Sc4AsS2 in Cmcm was studied in vdW-DF2, where its mean density of states in a window of roughly ±0.4 eV centred on E_F equals 0.638 states/eV per atom. Within r2SCAN, an Al-for-Sn substitution (Al_Sn) in MgSc2Sn in P4/mmm (on 1 of 8 sublattice sites) is found to have a mean density of states in a window of roughly ±0.4 eV centred on E_F of 0.880 states/eV per atom. Within PBEsol, a Ni-for-Fe substitution (Ni_Fe) in Fe2B3 in P63/mmc (25% Ni-doped) is found to have a mean density of states in a window of roughly ±0.4 eV centred on E_F of 0.407 states/eV per atom. SrMg2In9 in P4/mmm was studied in r2SCAN, where its mean density of states in a window of roughly ±0.4 eV centred on E_F equals 0.423 states/eV per atom.